Task: estimate the r2SCAN result for Ni2Zn3In (P6/mmm).
Answer: reflectance (450 nm) 42 %, reflectance (550 nm) 52 %, reflectance (633 nm) 44 % and reflectance (650 nm) 42 %